Simulation summary

Formula & Space group & System & Method & Remark & Result \\
\hline
Fe$_2$Co$_2$PtNi & P3m1 & neutral Ni antisite on the Co site (NiCo) (11-fold site), 36-atom cell, μ$_i$ = μ$_i$(pure element) & GGA-PBEsol & - & formation energy -0.19 eV \\
CoNi$_2$ & - & (001)-cut slab, ≈10-Å-thick layer & r²SCAN & - & magnetic moment 1.13 μB/atom \\
LiBaInCl$_6$ (11$\bar{2}$0) surface & P312 & 9.9 Å thick & HSE & - & calculated smallest direct gap 4.602 eV \\
Cd2HgSSe2 & P3m1 & (11-20) surface, 4.3 Å film & r²SCAN & - & ionization potential 5.89 eV \\
Sc5S2 & C2/c & - & GGA-PBEsol & - & formation energy -1.10 eV/atom \\
CdHg$_2$S$_3$ (010) surface & Cc & 18.6 Å thick & PBEsol+D3(BJ) & - & ionization potential 5.57 eV \\
Ba$_2$RuO$_2$Se$_2$ (010) surface & C2/m & 8.0 Å thick & HSE & - & electron affinity 2.77 eV \\
Nb7Mo & P4/mmm & neutral Mo-on-Nb antisite (site 2 of 4), 32-atom cell, Nb-rich & PET-OMAD-S (machine-learned potential) & - & formation energy 0.07 eV \\
Ta3Nb2N5 & P-6m2 & - & DFT-LDA & - & density of states within about 0.4 eV of the Fermi level 0.129 states/eV per atom \\
Y3IrPd2Al3 & P31m & Au substituting for Pd, 1 in 6 & DFT-LDA & doubtful: the average over energy may be far from the value at the Fermi level itself, and can even change the other way & density of states within about 0.4 eV of the Fermi level 0.708 states/eV per atom \\
TiTa$_3$Co$_8$ & P$\bar{4}$m2 & W incorporated on the Ta sublattice (WTa) (next to 12 Co and 4 Ta), sublattice concentration 1/6 & PBEsol+DMFT & - & largest lasting moment of a d shell in the paramagnet 0.314 μB; largest instantaneous moment of a d shell 1.616 μB \\
SrLaY2Co & P4/mmm & neutral Sr vacancy, 30-atom cell & r²SCAN & - & density of states within about 0.4 eV of the Fermi level 1.090 states/eV per atom \\